Computed values

Ga substituting for Al (next to 1 As and 3 Sb) in Al4PAsSb2 (P3m1) (1 in 36) was studied in r²SCAN+D3(BJ)-ATM, where its substitution energy equals 0.11 eV.
Neutral As_Al in AlAsInSb (Pmn2_1) (32-atom cell, from the pure elements) was studied in MACE-MPA-0 (machine-learned potential), where its formation energy equals 1.33 eV.
Within r2SCAN, BaPd2Ga (R-3m) is found to have a density of states within about 0.2 eV of the Fermi level of 0.456 states/eV per atom and a mean Fermi velocity of 5.418 10⁵ m/s.
the Ru-Pb compound RuPb2 (I4/mcm) was studied in SevenNet-l3i5 (machine-learned potential), where its bulk modulus equals 84 GPa.
Within HSE06, neutral O_i in HfO8P2Sr (C2/m) (36-atom cell) is found to have a largest shift of a host atom of 0.361 Å.
Within r2SCAN, Sn_Ga in Y-Cu-Ga compound YCu3Ga2 (P6/mmm) (1 in 12) is found to have a substitution energy of 0.81 eV.
the tungsten molybdenum vanadium selenide WMo2VSe8 (P3m1) was studied in HSE06, where its largest spin moment on one atom equals 1.248 μB.
Within HLE17, a (0 1 0) slab of AgBaSbSe3 (P2_1/m) (6.3 Å film) is found to have an ionization energy of 5.62 eV.